We ran r2SCAN+rVV10 on RbDy2Cl7 (Pnma) and found that its bulk modulus divided by modulus of rigidity is 2.64, its longitudinal sound velocity is 2.99 km/s, its transverse speed of sound is 1.50 km/s, its vm is 1.68 km/s, its θ_Debye is 166 K and its minimum phonon thermal conductivity is 0.37 W/m-K.